formula & symmetry & method & result \\
\hline
Al$_{3}$Ga$_{2}$NAs$_{4}$ & I$\bar{4}$m2 & PET-OMat-S (machine-learned potential) & Voigt–Reuss–Hill shear modulus 44.32 GPa; Hill Young's modulus E$_{H}$ 111.4 GPa; elastic stiffness c11 143.6 GPa; elastic stiffness c12 38.32 GPa; elastic stiffness c13 55.97 GPa; elastic stiffness c33 103.4 GPa \\
AgF2 & P42/mnm & r2SCAN+rVV10 & electronic density of states near the Fermi level (within about 0.2 eV) 0.546 states/eV per atom \\